Within r2SCAN+rVV10, the reaction BH3(g) → BH2* + H* (dissociative adsorption) at the two atoms of one dimer (bare Si and bare Si) on otherwise Br-terminated Si(001)-(2×1) (surface cell area 2.36 nm²) is found to have a zero-point correction to the reaction energy (from the separated reactants to the product) of 0.07 eV.

The reaction Ge (adatom) + Si (top layer) → Ge (top layer) + Si (adatom) (an adatom's exchange into the top layer) on clean Si(001)-2×1, strained by +1.5% in its plane (2.44 nm² cell) was studied in r2SCAN+rVV10 (remark: a bare dimer is flat rather than buckled in some state; on this stretched face a flat dimer may be lower), where its zero-point correction to the reaction energy equals 0.00 eV.